When Fe6Ga5 (space group C2/m) is calculated with r2SCAN meta-GGA, the lowest antisite pair formation energy is 0.51 eV.

We ran r2SCAN meta-GGA on CoNiAs (space group Amm2) and found that its E_f is -0.10 eV/atom.

When a neutral Ag monovacancy (VAg) in Ag2HgGeTeSe3 (space group P1, #1) (Ag-rich conditions) is calculated with r2SCAN+rVV10, the ΔEf is 0.49 eV.

We ran r2SCAN+U on Li5Ni2Fe5O12 (space group C2) and found that its volume per atom is 9.0 Å3/atom.